Computed values

DFT (r2SCAN) gives the (10-1) surface plane of monoclinic Ca₄SiN₄ [P2₁/c] (Ca-terminated, with Ca and 2 N beneath) an empty surface states below conduction bottom of 0.60 eV and a tensile surface stress averaged over directions of 1.5 N/m.
hybrid DFT (HSE06) predicts that interstitial Ba in orthorhombic BaTiO₃ [Amm2] (remark: By its imaginary polar vibration the perfect crystal would distort at 0 K, and these numbers are for the undistorted form) has a transition level above valence band (+2/+1) of 3.37 eV and a transition level below conduction band (+2/+1) of 0.54 eV.
r2SCAN with HSE06 band edges predicts that C replacing O in triclinic CaSi₂O₅ (lattice site 2i, frac. coords [0.07, 0.2, 0.39]) (remark: further charges may be stable) has a zero phonon line (hole capture at charge -1) of 3.49 eV, a relaxation energy (hole capture at charge -1) of 1.18 eV, a mean phonon energy (hole capture at charge -1) of 80 meV, a lower bound on the Huang Rhys factor (hole capture at charge -1) of 14.9, a classical barrier to nonradiative capture (hole capture at charge -1) of 1.13 eV and an emission peak if radiative (hole capture at charge -1) of 2.31 eV.
r2SCAN+rVV10 with HSE06 band edges predicts that the Ag vacancy in monoclinic Ag₂CdGeTe₂Se₂ [C2] (defect formation energy minimized over growth conditions) has a formation energy with Fermi level in mid gap of 0.18 eV.